According to DFT (r2SCAN), lanthanum interstitial in amorphous GeO2 (charge 0, mean over cells' lowest sites) (remark: a learned potential made the glass; charge or spin leaves the guest in some cells) has a Bader charge of La of 2.27 e and a net spin moment of 1 μB. At the DFT (r2SCAN) level, La dissolved interstitially in a-SiCN:H with 21% H (charge 0, mean over cells' lowest sites) (remark: the glass is a bond-switching model; the guest binds to a flaw of the glass in some cells) shows a Bader charge of La of 1.81 e and a net spin moment of 1 μB. At the DFT (r2SCAN) level, lanthanum in an interstitial position (La_i) in Ta5N6 (space group P63/mcm) shows a Bader charge of La of 1.58 e, a magnetic moment of La of 0 μB, a relaxation volume of 20.8 Å³ and a shortest La-N distance of 2.36 Å. At the DFT (r2SCAN) level, La at an Nb site in a-Ni60Nb40 (mean over sites) (remark: a learned potential made the glass) shows a Bader charge of La of 0.95 e, a Bader volume of La of 19.0 Å³, a magnetic moment of La of 0 μB and a distance from La to its nearest atom of 2.68 Å. According to DFT (r2SCAN), La migration by the vacancy mechanism in NbN (space group P-6m2) (on Nb's site, paired with a vacancy of Nb) has a Bader charge of La (in the lowest state) of 1.47 e, a magnetic moment of La (in the lowest state) of 0 μB, a relaxation volume (in the lowest state) of 6.3 Å³ and a shortest La-N distance (in the lowest state) of 2.33 Å. According to DFT (r2SCAN), a germanium atom occupying a lanthanum lattice site (Ge_La) in hexagonal La2O3 (charge -3) has a Bader charge of La (one atom 3.5 Å from the defect's centre, the lower in value of 2 sorts there) of 2.02 e, a Bader charge of La (one atom 3.5 Å from the defect's centre, the higher in value of 2 sorts there) of 2.08 e, a Bader charge of La (mean over 3 atoms 3.6 Å from the defect's centre, the lower in value of 2 sorts there) of 2.02 e, a Bader charge of La (one atom 3.6 Å from the defect's centre, the higher in value of 2 sorts there) of 2.08 e, a Bader charge of O (one atom 3.7 Å from the defect's centre) of -1.38 e and a Bader charge of La (one atom 4.0 Å from the defect's centre) of 2.10 e.